DFT results

* AlCuSSe [No. 24]: DFT (r2SCAN) formation energy E_f of the most favorable swap defect between two different elements 1.33 eV
* Ag₂CdIn₂S₅ [No. 122], elements: metals: DFT (r2SCAN) formation energy E_f of the most favorable swap defect between two different elements 0.30 eV
* AlMoSi [No. 153]: DFT (r2SCAN) formation energy E_f of the most favorable swap defect between two different elements 0.13 eV
* Sc2SiTe [P63/mmc], elements: metals: DFT (r2SCAN) formation energy E_f of the most favorable swap defect between two different elements 0.99 eV
* FeGaAl [Pmmm]: DFT (r2SCAN) formation energy E_f of the most favorable swap defect between two different elements -0.10 eV
* Al₄Er₃Pd₄ [No. 71]: DFT (r2SCAN) formation energy E_f of the most favorable swap defect between two different elements 1.13 eV
* UAuGa5 [P4/mmm]: DFT (r2SCAN) formation energy E_f of the most favorable swap defect between two different elements 0.81 eV
* CaKSb [No. 129], elements: metals: DFT (r2SCAN) formation energy E_f of the most favorable swap defect between two different elements 1.60 eV